BeIn2S4 (I-42m)
functional: a fit to the RPA's screening (on r2SCAN's bands)
inverse range of the screening: 1.23 Å⁻¹